Calculated properties

LiIrSe2 [R-3m, #166], biaxially strained by +1.5% in the (11-20) plane; DFT-r2SCAN (remark: without LO-TO splitting); ω_max(Γ): 210 1/cm